First-principles data

With vdW-DF-cx, we obtain for Na5Ca2LaN2 [Cm] a D$_{calc}$ of 2.08 g cm⁻³, an energy relative to competing phases of 12 meV/atom and a total DOS at the Fermi energy of 0.33 per eV per atom.
With r2SCAN meta-GGA, we obtain for the (10-10) surface of D019 Fe3Sn [P63/mmc] a γ$_{surf}$ of 1.2 J/m2.
Calculations on LiBC [P63/mmc] (temperature: 300) with Boltzmann equation in PET-MAD, on a structure that the potential relaxed and DFT didn't yield a mean phonon thermal conductivity κ$_{ph}$ at 300 K from the Peierls-Boltzmann equation with a learned interatomic potential of 77.66 W/m·K, a κ$_{L}$ along the highest-κ$_{L}$ direction (BTE, MLIP, 300 K) of 107.11 W/m·K, a LTC in the most thermally resistive direction at 300 K from the phonon Boltzmann equation with MLIP force constants of 18.77 W/m·K, an anisotropy factor κ$_{lat}$(max)/κ$_{lat}$(min) at T = 300 K from the BTE with MLIP force constants of 5.71, a directionally averaged lattice thermal conductivity κ$_{L}$ of the isotopically pure crystal at 300 K from the phonon BTE with an ML potential of 87.13 W/m·K and an average fractional linewidth Γ/ω at T = 300 K from the phonon BTE with an ML potential of 0.85 %.
Calculations on NbVTc$_{2}$ [Fm$\bar{3}$m, No. 225] with r2SCAN meta-GGA yield a formation energy of -0.4 eV per atom.
With r2SCAN meta-GGA, we obtain for Tb2YN [P-3m1] a compression modulus of 65 GPa.
Experiment gives RuSe2 (Pa-3) a band gap of 0.9 eV. With HSE06 hybrid DFT, we obtain for cubic RuSe$_{2}$ a calculated band gap of 1.3 eV.
Calculations on Be$_{5}$Te$_{4}$Se [Imm2, No. 44] with r2SCAN+rVV10 yield a compression modulus of 64 GPa.
With AMSET without the carriers' screening of phonons (r2SCAN's bands fitted to HSE06's, with spin-orbit coupling), we obtain for Ag$_{2}$BeGeTe$_{4}$ [I$\bar{4}$, No. 82] (temperature: 300, bands: hse06, carriers: electrons, doping: 19) an AMSET thermopower at n = 10¹⁹ cm⁻³ and T = 300 K of -214 uV/K, an n-type PF_max at 300 K calculated with AMSET of 13.6 μW/(cm K²), a peak n-type thermoelectric power factor S²σ at 300 K along the most favorable axis, from AMSET of 14.3 μW/(cm K²), an n-type power factor anisotropy at 300 K (AMSET, best-axis peak over worst-axis value at the same doping) of 1.2 and a maximum figure of merit zT under electron doping at 300 K using an assumed lattice thermal conductivity of 0.34.
Calculations on RhIrWO$_{6}$ [P321, No. 150] with r2SCAN+U yield a compression modulus of 228 GPa.
With r2SCAN meta-GGA, we obtain for LiTaFe$_{2}$Si$_{2}$ [P$\bar{3}$m1, No. 164] a volume of 13 Å³/atom.
With HSE06 hybrid DFT, we obtain for MgPtTeO6 [P42nm] a formation energy of -1.3 eV per atom.
Calculations on Ca$_{3}$SnSe$_{2}$S$_{2}$ [P4/mmm, No. 123] with r2SCAN+rVV10 yield a net magnetic moment μ of 0.0 μB/atom.
Calculations on Rh4Be3Al [Im-3m] with r2SCAN meta-GGA yield a volume of 11 Å³/atom.
With r2SCAN meta-GGA, we obtain for Ag$_{2}$Ge$_{2}$Sb$_{2}$Se$_{5}$S [Pc, No. 7] a formation energy of -0.2 eV per atom.
Calculations on Ca2Hf2TiSn3O14 [Cc] with r2SCAN meta-GGA yield a formation energy of -2.9 eV per atom.
Measurements on TiO2 (phase not stated) find a bulk modulus of 214 GPa. Calculations on TiO$_{2}$ [C2/m, No. 12] with r2SCAN meta-GGA yield a compression modulus of 115 GPa.